Crystal, Space group, System, Functional, net spin moment [Bohr magnetons per atom]
CuMoFe2Pt4, P4/mmm, +0.75% biaxial strain in the (001) plane, vdW-DF-cx, 0.8